[PBEsol on HSE06 geometries] 4H-SiC [P63mc], Al on Si's site next to Al on Si's site, 4H polytype, charge 0, spin 1, on the quasi-cubic site of Si and the quasi-cubic site of Si, about Cs symmetry, nucleus: Si with 4 C at 1.84 to 1.89 Å, 1.84 Å from the atom with the most spin (remark: the ground state is unsure; probably depends on the cell's size): spin density integrated over the atom's Voronoi cell = 0.011 electrons
[HSE06] monoclinic HfO2 [P21/c], (Y_Hf–Mg_Hf) defect complex, charge 0, spin 1/2, about C1 symmetry, nucleus: Hf with 7 O at 2.09 to 2.26 Å, 3.1 Å from the atom with the most spin: spin density integrated over the atom's Voronoi cell = -0.005 electrons, d-orbital spin population in the atom's PAW sphere = -0.005 electrons